We ran HSE06 on r2SCAN geometries on an O atom (bonded to 1 In, 1 Ga and 1 Zn; to 2 In and 1 Zn without the defect; 2.55 Å from the defect) at interstitial H (charge -1; as H on metal; nearest metals In at 1.8 Å, In at 2.0 Å, Ga at 2.7 Å, Zn at 2.7 Å and Zn at 3.0 Å) in amorphous InGaZnO4 (remark: such values missed their lab check; a learned potential made the glass; usually not the lowest form at this charge; includes a lasting rearrangement of the glass) and found that its NQCC C_Q for ¹⁷O is 2.20 MHz.